Formula	System	Theory	Remark	Minimum energy thermochemically required for the reaction at 0 K [eV]
the gas-phase dissociative electron attachment e⁻ + LaH(NMe2)2 → La(NMe2)2⁻ + H	-	CCSD(T)//ωB97X-D3(BJ)	not checked against measurements	2.10
dissociative electron attachment to gas-phase ScCl$_{3}$(AsH$_{3}$) giving ScCl$_{2}$(AsH$_{3}$)⁻ (a weakly bound complex of fragments) + Cl	-	ωB97M-V//ωB97X-D3(BJ)	not checked against measurements	4.17
gas-phase dissociative electron attachment e⁻ + HiPr-fmd → iPr-fmd + H⁻	parent molecule: N,N'-diisopropylformamidine	CCSD(T)//ωB97X-D3(BJ)	not checked against measurements	3.36
gas-phase ion-pair formation e⁻ + Mg(NMe2)(OH) → Mg(OH)⁻ + NMe2⁺ (rearranged) + e⁻	-	ωB97M-V//ωB97X-D3(BJ)	not checked against measurements	7.46
gas-phase dissociative ionization e⁻ + SbMe2(NHtBu) → SbMe(NHtBu)⁺ + CH3 + 2 e⁻	-	PBE0-D3(BJ)//ωB97X-D3(BJ)	not checked against measurements	8.71
the gas-phase ion-pair formation e⁻ + ZrF4(CO) → ZrF3(CO)⁺ + F⁻ + e⁻	-	CCSD(T)//ωB97X-D3(BJ)	not checked against measurements	10.33
the gas-phase dissociative ionization e⁻ + CoCp(SMe2) → Co(SMe2) + Cp⁺ + 2 e⁻	-	PBE0-D3(BJ)//ωB97X-D3(BJ)	not checked against measurements; a ground state's spin is unsure	11.91
gas-phase dissociative electron attachment e⁻ + Pd(OH)(dmap) → Pd(dmap)⁻ (rearranged) + OH	dmap: 1-dimethylamino-2-propoxo	B2GP-PLYP-D3(BJ)//ωB97X-D3(BJ)	not checked against measurements	2.05
the gas-phase dissociative ionization e⁻ + Ti(GeH3)(NMe2)3 → Ti(NMe2)3 + GeH3⁺ + 2 e⁻	-	PBE0-D3(BJ)//ωB97X-D3(BJ)	not checked against measurements	10.47
the gas-phase dissociative ionization e⁻ + TiF4(PH3) → TiF4⁺ + PH3 + 2 e⁻	-	CCSD(T)//ωB97X-D3(BJ)	not checked against measurements; some of this molecule's thresholds have a large triples correction	14.70
gas-phase dissociative ionization e⁻ + AsMe2(OtBu) → AsMe(OtBu) + CH3⁺ + 2 e⁻	-	r²SCAN-D4//ωB97X-D3(BJ)	not checked against measurements	12.60
gas-phase dissociative ionization e⁻ + SnCl(NMe2)2 → SnCl(NMe2) + NMe2⁺ (rearranged) + 2 e⁻	-	ωB97M-V//ωB97X-D3(BJ)	not checked against measurements	6.40
the gas-phase dissociative electron attachment e⁻ + CuF(hfac) → Cu(hfac) + F⁻	hfac: hexafluoroacetylacetonato	PBE0-D3(BJ)//ωB97X-D3(BJ)	not checked against measurements	0.50
gas-phase dissociative electron attachment e⁻ + CoFCl(tmeda) → CoFCl⁻ + tmeda	tmeda: tetramethylethylenediamine	r²SCAN-D4//ωB97X-D3(BJ)	not checked against measurements	-0.07
gas-phase dissociative electron attachment e⁻ + ScCp2(SH) → ScCp2 + SH⁻	-	PBE0-D3(BJ)//ωB97X-D3(BJ)	not checked against measurements	1.59
gas-phase dissociative ionization e⁻ + MoOCl(NMe2) → MoOCl + NMe2⁺ (rearranged) + 2 e⁻	-	B2GP-PLYP-D3(BJ)//ωB97X-D3(BJ)	not checked against measurements; a ground state's spin is unsure	9.21
gas-phase dissociative ionization e⁻ + SeMe(SMe) → SeMe + SMe⁺ (rearranged) + 2 e⁻	-	PBE0-D3(BJ)//ωB97X-D3(BJ)	not checked against measurements	10.40
gas-phase ion-pair formation e⁻ + PtCl2(tmeda) → PtCl(tmeda)⁺ + Cl⁻ + e⁻	tmeda: tetramethylethylenediamine	ωB97M-V//ωB97X-D3(BJ)	not checked against measurements	6.38
the gas-phase ion-pair formation e⁻ + AlMe3(py) → AlMe2(py)⁺ + CH3⁻ + e⁻	py: pyridine	CCSD(T)//ωB97X-D3(BJ)	not checked against measurements	8.04
gas-phase ion-pair formation e⁻ + BBr3(NHMe2) → BBr3⁻ + HNMe2⁺ + e⁻	-	r²SCAN-D4//ωB97X-D3(BJ)	not checked against measurements	8.28
gas-phase dissociative ionization e⁻ + Ni(vtms)(CO)3 → Ni(vtms)(CO)2⁺ + CO + 2 e⁻	vtms: vinyltrimethylsilane	r²SCAN-D4//ωB97X-D3(BJ)	not checked against measurements; the double hybrid and the other functionals disagree	8.89
the gas-phase dissociative ionization e⁻ + TeMePh → TeMe⁺ + Ph + 2 e⁻	-	ωB97M-V//ωB97X-D3(BJ)	not checked against measurements	11.01
gas-phase DI of M = V(tBu)Cl$_{3}$, e⁻ + M → VCl$_{3}$ + tBu⁺ + 2 e⁻	-	r²SCAN-D4//ωB97X-D3(BJ)	not checked against measurements	8.51
the gas-phase ion-pair formation e⁻ + NbF5(py) → NbF4(py)⁺ + F⁻ + e⁻	py: pyridine	r²SCAN-D4//ωB97X-D3(BJ)	not checked against measurements	8.87